{"compound": "ZnIn2GeN4 (110)", "space_group": "I-42m", "method": "r²SCAN", "surface energy per unit area [J/m2]": 1.66}